{"formula": "NiSi", "sg": "Pnma, #62", "case": "V_Si–B complex, boron with 6 Ni and 2 Si in its coordination shell", "xc": "r2SCAN", "nearest B–Ni separation [Å]": 2.07, "nearest B–Si separation [Å]": 2.58, "B offset from the closest perfect-lattice Si position (a vacancy) [Å]": 0.11}
{"formula": "AlNi3", "sg": "Pm-3m, #221", "case": "V_Al–B complex, B in 8-fold Ni coordination", "xc": "r2SCAN", "remark": "run without spin, though r2SCAN would give the crystal moments", "nearest B–Ni separation [Å]": 2.08, "B offset from the closest perfect-lattice Al position (a vacancy) [Å]": 0.60}
{"formula": "Ni3Si", "sg": "Pm-3m", "case": "B trapped at a vacancy of Si, B next to 12 Ni", "xc": "r2SCAN", "nearest B–Ni separation [Å]": 2.16, "B offset from the closest perfect-lattice Si position (a vacancy) [Å]": 0.40}